## a-InGaZnO$_4$ (low density, 5.24 g/cc), O atom (neighbours Ga at 1.87 Å (which has 4 O), Ga at 1.91 Å (5 O), In at 2.14 Å (4 O); 3.65 Å from the defect) at an O vacancy (charge 0; the missing O was bonded to 2 In and 2 Zn; nearest metals In at 2.1 Å, In at 2.1 Å, Zn at 2.5 Å, Zn at 2.6 Å and Ga at 3.7 Å), broadened by 1 eV, energy scale aligned to the experimental peak of ZnO
r2SCAN with a full core hole results
remark: not checked against measurements; a learned potential made the glass; includes a lasting rearrangement of the glass
peak cross-section of the O K-edge absorption (1st of 2 peaks): 0.95 Mb
peak cross-section of the O K-edge absorption (2nd of 2 peaks): 1.24 Mb